Task: estimate the DFT-HSE06 result for a gold dopant on a magnesium site in magnesium aluminum oxide spinel (Fd-3m).
Answer: shortest Au–O bond length, q = +2 1.90 Å, off-center distance of the Au dopant, charge state +2 0.55 Å, shortest Au–O bond length, q = +1 1.91 Å, off-center distance of the Au dopant, charge state +1 0.46 Å, shortest Au–O bond length, q = 0 1.98 Å and off-center distance of the Au dopant, charge state 0 0.32 Å